Simulation summary

At the r²SCAN-L level, ZnNbPt₂ (space group P4/mmm, No. 123) (remark: doubtful) shows an average Fermi velocity of 5.865 10⁵ m/s.

At the DFT-LDA level, SrLaIr (space group P3m1) (remark: doubtful) shows an average Fermi velocity of 3.301 10⁵ m/s.